According to ωB97M-V//ωB97X-D3(BJ), gaseous PdO2 (name: palladium dioxide) (remark: a ground state's spin is unsure; spin-contaminated) has a ground-state spin multiplicity of 3.
According to DFT-LDA, a rutile cell of 8 TiO2 formula units with 2 Ti replaced with Al and 1 O atom removed (lowest arrangement found, (101) film strained 50% of the way to the lattice of RuO2, space group P1, the ideal rutile cell's axes, single domain at 0 K and fixed strain) (remark: the same calculation in r2SCAN+rVV10 missed its lab check; r2SCAN+rVV10 missed a lab check of how strain shifts anatase's soft mode; undoped rutile TiO2 comes out much too soft) has a polarization induced by 1 MV/cm (normal to the film, in the softer sense) of 5.15 μC/cm² and an energy density stored at 1 MV/cm (normal to the film, in the softer sense) of 2.57 J/cm³.
At the r2SCAN ΔSCF on r2SCAN+rVV10 geometries level, an N atom (in C2H6N; bonded to 2 C, and to 2 Mo of the surface) of reacted ZrCp(NMe2)3 (split into C9H17N2Zr (on Mo and O) and C2H6N (on Mo)) on half-monolayer (2×1) phase of O in triply coordinated sites on Mo(110) (coverage 0.89 × 10¹⁴ cm⁻²) (remark: its lab check passed, but had no case like this; other products may be lower) shows a core-level N 1s binding energy (from the Fermi level, calibrated to one measured line) of 398.26 eV.
According to PBEsol on r2SCAN+rVV10 geometries, Al_Hf–V_O complex at the 180° (100) domain wall in orthorhombic Pca2_1 Hf0.5Zr0.5O2 (tetragonal pattern inverted, polar layers in registry, alternating-layer cation order along c, q = +1, defect sites (0, 0, 0) and (0.25, -0.25, -0.25) in the nonpolar reference cell, 3-coordinate O site, 1 complex per 51 Å² of DW) (remark: not checked against measurements; the defect partly reverses its neighbours; the defect changes its form as the wall passes; uncorrected for its images' field, which can attract the wall) has a size of its energy difference between the two domains of 0.526 eV.